Simulation summary

organosilica glass (SiCOH) with equimolar CH3 and Si (model composition Si22C22O33H66), one triplet O2 molecule, in the limiting constriction of one cell, whose centre lies 2.02 Å from the nearest atom of the undistorted network, shortest contact 2.43 Å for O···H | transition-state theory on r2SCAN+rVV10 (remark: not checked against measurements; the glass is a bond-switching model; the search can miss sites where the gas takes an electron or reacts; a lower path may be missing; uncertain by an order of magnitude or more; a real film may be far more permeable) | log10 of the permeability in mol/(m s Pa) (that cell's, dilute gas, 25 °C) -16.6 | log10 of the permeability in mol/(m s Pa) (that cell's, dilute gas, 200 °C) -15.9 | log10 of the permeability in mol/(m s Pa) (that cell's, dilute gas, 400 °C) -15.4